O interstitial near the amorphous HfO2/amorphous InGa3Zn2O8 interface, interface 2, 0.1 Å into a-HfO2, bonds to 1 Hf + 2 O (q = +2) and to 2 Hf + 1 In (q = -2) by HSE06 (remark: one site in one model; shallow levels aren't counted) → stable defect charge at E_F − E_V = 0, with E_V that of a-InGa3Zn2O8 2 e, thermodynamically stable charge state for E_F at the a-InGa3Zn2O8 CBM -2 e